At the r2SCAN level, the (11-20) surface plane of SiC3 (R3m, no. 160) (film thickness 7.1 Å) shows a calculated bandgap of 0.00 eV.
According to PBEsol, the (010) surface of AlBN2 (Cm) (8.1 Å film) has an ionization potential (IP) of 4.81 eV.
According to PBE, FeRuZr2Se2 (R3m, no. 160) has an E_form of -0.58 eV/atom.
According to vdW-DF-C09, GaMnNi2 (I4/mmm, no. 139) has an average DOS within approximately ±0.2 eV of the Fermi level of 0.470 states/eV per atom, an avg. Fermi velocity vF of 4.254 10⁵ m/s, a spin polarization P close to the Fermi level of 3.81 % and a largest local magnetic moment (spin contribution) of 3.076 μ_B. As measured, GaMnNi2 (L2_1 austenite, Fm-3m) has an ordered moment of 3.84 μB (for Mn, neutron diffraction).
According to PBEsol, ZrN (P63/mmc, no. 194) (remark: doubtful) has an avg. Fermi velocity vF of 4.758 10⁵ m/s.
According to PBEsol, the (110) surface plane of ordered Hf0.5Ti0.5Si2 (F222, no. 22) (film thickness 8.5 Å) has an E_surf of 2.38 J/m².
At the PBE level, a 2D form of WSSe (R3m, no. 160) (2 ML) (remark: doubtful) shows an ionization potential (IP) of 4.27 eV.
At the PBE+D4 level, Te on the I site (Te_I) (next to 2 Cd) in ordered Cd0.5Hg0.5I2 (P-4m2, no. 115) (sublattice concentration 1/16) shows a net spin magnetisation per cell of 1.006 μ_B and a largest local magnetic moment (spin contribution) of 0.395 μ_B.